Computed values

* tetragonal Sc₄CoAl₃ (P4/mmm): optPBE-vdW DOS within ~0.4 eV of EF 0.529 states/eV per atom, spin polarization near the Fermi level 7.49 %, largest on-site spin moment 0.920 μB
* MnFeCo2Ni4 (P4/mmm), Al substituting for Co (next to 4 Mn and 8 Ni), 1 in 8: DFT (r2SCAN) DOS within ~0.4 eV of EF 0.543 states/eV per atom, spin polarization near the Fermi level -45.08 %, total magnetic moment per cell 49.52 μB, largest on-site spin moment 3.532 μB
* rhombohedral Mg₄PdAg₂ (R3̄m): DFT (r2SCAN) DOS within ~0.4 eV of EF 0.311 states/eV per atom
* tetragonal Y₄HfCN₄ (I4/m): DFT-PBEsol DOS within ~0.4 eV of EF 0.137 states/eV per atom, formation energy referenced to the I4/m phases of Y₄HfN₅ and Y₄HfC₅ -45.68 meV atom⁻¹